Computed values

LAK predicts that HfTiPd4 [Cmmm] (remark: doubtful: it includes the strain energy of another functional's geometry) has a ΔH$_{mix}$ relative to TiPd$_2$ (I4/mmm) and HfPd$_2$ (I4/mmm) of 10.78 meV per atom.